With WC, we obtain for Sc5SnTe5 in C2/m (remark: doubtful: it includes the strain energy of another functional's geometry) an energy of formation of -1.15 eV per atom. Calculations on substitutional Rh on the Zn site in LiNbO3-type ZnTiO3 (site fraction 1/8) with r²SCAN+D3(BJ)-ATM yield a substitution energy of 3.07 eV. With revTPSS, we obtain for Au substituting for Si (site 2 of 4) in SiO2 in P1 (1 in 8) an onset of strong absorption (10 per μm) of 3.282 eV, a reflectance at 589 nm of 6.928 %, a refractive index at 589 nm of 1.709, an extinction coefficient at 589 nm of 0.078, a refractive index at 193 nm of 1.643 and an extinction coefficient at 193 nm of 0.099. With r2SCAN, we obtain for Mg5HfAu6(100) surface in C2/m (7.0 Å thick) a work function of 4.04 eV. With r2SCAN, we obtain for a neutral Al vacancy (12-fold site) in Ti6Ni7Al16 in Fm-3m (29-atom cell) a density of states within about 0.4 eV of the Fermi level of 0.426 states/eV per atom. With LDA, we obtain for a neutral Sb vacancy (9-fold site) in ZrSb in Cmcm (36-atom cell) a density of states within about 0.4 eV of the Fermi level of 0.679 states/eV per atom. With r²SCAN+rVV10, we obtain for ZrNb2Te6 in C2/m a density of states within about 0.2 eV of the Fermi level of 0.505 states/eV per atom. Calculations on CuZnAs(11-20) surface in P63mc (8.2 Å thick) with PBEsol yield an electron affinity of 4.35 eV. Calculations on Ca3N2(11-20) surface in P-3m1 (9.6 Å thick) with HSE06 yield an ionization potential of 3.22 eV. With PBEsol, we obtain for SrPd2InSn(100) surface in P4/nmm (7.0 Å thick) a mean distance to the nearest neighbour of 2.749 Å, a distance between the film's outermost nuclei of 4.951 Å and a shortest distance between two atoms of 2.542 Å. With r2SCAN, we obtain for substitutional Co on the Pt site in Ir2Pt in Cmcm (site fraction 1/12) a substitution energy of -0.31 eV. With PBEsol, we obtain for substitutional La on the Ca site in CaC6 in P63/mmc (site fraction 1/8) a density of states within about 0.4 eV of the Fermi level of 0.209 states/eV per atom. Calculations on Ba3FeC4 in P-1 with PBEsol yield a net moment of 0.12 μB per atom. Calculations on CaScZnGa in F-43m with HSE06 (remark: doubtful: it includes the strain energy of another functional's geometry) yield an energy of formation of -0.37 eV per atom. With PBEsol, we obtain for Ta3V3Rh2(10-10) surface in R32 (6.0 Å thick) a density of states within about 0.2 eV of the Fermi level of 1.327 states/eV per atom. With PET-MAD-S 1.6+D3(BJ) (machine-learned potential), we obtain for Mg3S2Se(010) surface in Cc (12.2 Å thick) a surface energy of 0.74 J/m². Calculations on TiHfCN in P4/mmm with optB88-vdW (remark: doubtful: it includes the strain energy of another functional's geometry) yield an energy of formation of -1.58 eV per atom. Calculations on pyrite-type RhO2(001) surface (14.4 Å thick) with r²SCAN+D3(BJ)-ATM yield a work function of 5.79 eV. Calculations on substitutional Mn on the As site (4-fold site) in Cd2GeAs4 in Pnma (site fraction 1/16) with LDA (remark: doubtful: the moment doesn't fit the electron count, so bands are partly filled on this k-mesh) yield a net spin moment of the cell of 4.441 μB and a largest spin moment on one atom of 3.848 μB. With r2SCAN, we obtain for substitutional Pd on the Ir site in Y3Ir2RhZn3 in P-62m (Pd doping level: 16.7%) a lattice constant a of 7.117 Å, a lattice constant c of 3.887 Å, a mean distance from the doped site to its 9 nearest neighbours of 2.886 Å and a change in volume per atom of 0.472 %. Calculations on In4Al4S7I in Cm (far configuration) with PBEsol yield a lattice constant a of 13.41 Å, a lattice constant b of 12.02 Å, a lattice constant c of 10.44 Å and a shortest distance between the two I atoms of 6.010 Å. With PBEsol, we obtain for PtNi5(110) surface in P4/mmm (7.3 Å thick) a calculated band gap of 0.00 eV. With HSE06, we obtain for Rh2CoCu2Al5(010) surface in Amm2 (6.3 Å thick) a calculated band gap of 0.00 eV. Calculations on SrYAuSe3(010) surface in P21/m (8.2 Å thick) with r2SCAN yield a surface energy of 0.51 J/m².